Calculated properties

With HSE06 on r²SCAN geometries, we obtain for an O atom (bonded to 1 In, 1 Ga and 2 Zn; 3.89 Å from the defect) at an O vacancy (charge +2; the missing O was bonded to 2 Ga and 1 Zn; nearest metals Ga at 2.1 Å, Zn at 2.2 Å, Ga at 2.6 Å, Zn at 3.0 Å and In at 3.2 Å) in amorphous InGaZnO4 (remark: such values missed their lab check; a learned potential made the glass) an oxygen-17 quadrupolar coupling C_Q of 0.94 MHz.